Calculated properties

| formula | space group | system | theory | remark | result |
|---|---|---|---|---|---|
| zinc blende silicon carbide | - | Zn incorporated on the C sublattice (Zn_{C}), defect charge +4, off-center Zn resembling an interstitial next to a vacancy, scattering by free carriers excluded, 1e20 defects per cm³ | PBEsol (partly with r2SCAN force constants) + T-matrix and Boltzmann transport | the same calculation in r2SCAN missed its lab check on dopants that give free carriers; the defect's scattering is probably a little low; may not be converged in the phonon mesh; from a small supercell, whose images affect the defect strongly | suppression of the phonon thermal conductivity at 300 K 68 %; 1/κ_defective − 1/κ_pristine at 300 K 4.5 m K/kW |
| gallium(III) arsenide | - | Fe in an interstitial position (Fe_{i}), defect density 1e20 cm-3, +1 charge state, 3 unpaired spins, electron-phonon scattering not included | PBEsol (partly with r2SCAN force constants) + T-matrix and Boltzmann transport | the same calculation in r2SCAN missed its lab check on dopants that give free carriers; the defect's scattering is probably a little low; leaves out scattering by the defect's spin or reorientation; rough, as an atom is too loosely held to be harmonic; sensitive to a small gap between the defect's levels | suppression of the phonon thermal conductivity at 300 K 51 %; 1/κ_defective − 1/κ_pristine at 300 K 29 m K/kW |
| zinc-blende GeSi | F-43m | Sb on Si's site, ordered model, charge +1, no free-carrier scattering, 1e20 defects/cm³ | r2SCAN + T-matrix and Boltzmann transport | this method missed its lab check on dopants that give free carriers; the real, disordered material conducts heat much less well | suppression of the phonon thermal conductivity at 300 K 59 %; 1/κ_defective − 1/κ_pristine at 300 K 11 m K/kW |
| beta-silicon nitride | P6_3/m | H incorporated on the N sublattice (H_{N}), N position 2c on the triad axis, defect charge +2, n_defect = 1 × 10²⁰ cm⁻³, carrier–phonon scattering omitted, orientation-averaged | r2SCAN + T-matrix and Boltzmann transport | this method missed its lab check on dopants that give free carriers; the defect's scattering is probably a little low; this method makes the pure crystal's conductivity far too high; a defect's relative effect may be much too large; rough, as a distortion around the defect is nearly unstable | suppression of the phonon thermal conductivity at 300 K 51 % |
| gallium(III) nitride | - | Gd incorporated on the Ga sublattice (Gd_{Ga}), neutral defects, 1 × 10²⁰ cm⁻³, directionally averaged | HSE06 (partly with r2SCAN force constants) + T-matrix and Boltzmann transport | the same calculation in r2SCAN missed its lab check; from a small supercell, whose images affect the defect strongly | suppression of the phonon thermal conductivity at 300 K 59 %; 1/κ_defective − 1/κ_pristine at 300 K 6.0 m K/kW |
| zinc(II) oxide | - | Mg incorporated on the Zn sublattice (Mg_{Zn}), neutral defects, 1 × 10²⁰ cm⁻³, directionally averaged | r2SCAN + T-matrix and Boltzmann transport | this method missed its lab check | suppression of the phonon thermal conductivity at 300 K 10 %; 1/κ_defective − 1/κ_pristine at 300 K 2.3 m K/kW |
| zinc blende boron phosphide | - | La incorporated on the B sublattice (La_{B}), 1×10²⁰ cm⁻³ neutral defects, La displaced from the lattice site after relaxation | PBEsol (partly with r2SCAN force constants) + T-matrix and Boltzmann transport | the same calculation in r2SCAN missed its lab check; from a small supercell, whose images affect the defect strongly; the force constants are rough | suppression of the phonon thermal conductivity at 300 K 82 %; 1/κ_defective − 1/κ_pristine at 300 K 9.5 m K/kW |